According to r2SCAN, the Σ3 [1-10] (110)/(114) asymmetric tilt boundary in fcc aluminum has a shortest Al–Al interatomic distance of 2.73 angstrom.
At the r2SCAN level, Al substituting for Sc at the Σ11 (113)[1-10] symmetric tilt grain boundary in L12 Al3Sc (0.9 solute atoms per nm²) shows a shortest Al–Al interatomic distance of 2.74 angstrom, a minimum Al-Sc distance of 2.80 angstrom, a Bader charge of the Al solute of -0.06 e and a grain boundary expansion relative to the clean boundary, measured along the boundary normal of -0.05 angstrom.
According to r2SCAN, the Σ3 (22-1)/(001)[1-10] asymmetric tilt grain boundary in CsCl-type NiAl has a shortest Al–Al interatomic distance of 2.60 angstrom, a minimum Al-Ni distance of 2.34 angstrom and a shortest Ni–Ni interatomic distance of 2.43 angstrom.
At the r2SCAN level, the Σ39 (752)[-111] symmetric tilt grain boundary in CsCl-type RhAl shows a shortest Al–Al interatomic distance of 2.67 angstrom, a minimum Al-Rh distance of 2.37 angstrom and a shortest Rh–Rh interatomic distance of 2.74 angstrom.
According to r2SCAN, the Σ35 (513)[11-2] symmetric tilt grain boundary in CsCl-type RuAl has a shortest Al–Al interatomic distance of 2.62 angstrom, a minimum Al-Ru distance of 2.35 angstrom and a shortest Ru–Ru interatomic distance of 2.29 angstrom.